Simulation summary

1. Ir-In compound Ir2In3 in P-3m1, #164: PET-OMAD-S (machine-learned potential) bulk elastic modulus 141 GPa
2. niobium iridium platinum silicide (Nb2IrPtSi2) in Pmc21, #26, 1 + 1 superlattice: PET-OMat-S (machine-learned potential) bulk elastic modulus 228 GPa
3. Nb10CuAg in Cmmm, 1 + 1 superlattice: PET-MAD-S 1.6 (machine-learned potential) bulk elastic modulus 146 GPa
4. Ta-W-Ru compound Ta4WRu in P4/mmm, #123: MACE-MPA-0 (machine-learned potential) bulk elastic modulus 286 GPa
5. Hf-Ti-Fe-Ir compound Hf2Ti2Fe3Ir in P4mm, #99, 2 + 2 superlattice: PET-OMat-S (machine-learned potential) bulk elastic modulus 174 GPa
6. BaPt2Ag2Au in Cccm: PET-OMAD-S (machine-learned potential) bulk elastic modulus 104 GPa
7. LaYAg2 in Fm-3m: PET-OMat-S (machine-learned potential) bulk elastic modulus 56 GPa
8. AsHSr in R3m, #160: GGA-PBEsol bulk elastic modulus 37 GPa
9. GeMg2O6Si in Amm2, #38, 2 + 2 superlattice: MACE-MPA-0 (machine-learned potential) bulk elastic modulus 184 GPa
10. yttrium tin germanide (Y2SnGe) in Amm2, #38, 1 + 1 superlattice: PET-MAD-S 1.6 (machine-learned potential) bulk elastic modulus 66 GPa
11. niobium molybdenum arsenide (NbMoAs2) in C2, #5, 3 + 3 superlattice: PET-MAD-S 1.6 (machine-learned potential) bulk elastic modulus 161 GPa
12. Y3ZrIr2Rh2 in P4mm, 2 + 2 superlattice: PET-OMAD-S (machine-learned potential) bulk elastic modulus 131 GPa
13. RbSScSe in Pc, #7, 2 + 2 superlattice: PET-OMAD-S (machine-learned potential) bulk elastic modulus 44 GPa
14. BeHgGe2As4 in I-4: MACE-MPA-0 (machine-learned potential) bulk elastic modulus 62 GPa
15. Ir4GaSn2Pb in P-6m2, 1 + 1 superlattice: PET-OMat-S (machine-learned potential) bulk elastic modulus 146 GPa
16. Ag-Au compound AgAu in Pmma, #51, 3 + 3 superlattice: SevenNet-l3i5 (machine-learned potential) bulk elastic modulus 113 GPa
17. V-Pd-Ir-Pt compound VPdIr2Pt2 in Cm, #8, 2 + 2 superlattice: MACE-MPA-0 (machine-learned potential) bulk elastic modulus 263 GPa
18. Ta-Nb-Fe-Pt compound Ta2Nb2FePt in Cmme, #67, 1 + 1 superlattice: SevenNet-0 (machine-learned potential) bulk elastic modulus 236 GPa
19. Ca-Cd-Sn-Pb compound Ca4CdSnPb in R-3m, #166, 2 + 2 superlattice: MACE-MPA-0 (machine-learned potential) bulk elastic modulus 31 GPa
20. Rh-Ag compound Rh2Ag in P-3m1, #164: GGA-PBEsol bulk elastic modulus 213 GPa
21. Mn-Fe-Co-Ga compound MnFeCoGa in Pmm2, #25, 2 + 2 superlattice: PET-OMat-S (machine-learned potential) bulk elastic modulus 145 GPa
22. Zr2Cu2SiGeP2 in P-4m2, 1 + 1 superlattice: PET-OMAD-S (machine-learned potential) bulk elastic modulus 134 GPa
23. titanium cobalt arsenide (TiCo2As2) in P-3m1, #164: SevenNet-l3i5 (machine-learned potential) bulk elastic modulus 119 GPa
24. Sc-Ag-Cu-Ga compound ScAgCuGa in F-43m, #216: GGA-PBEsol bulk elastic modulus 112 GPa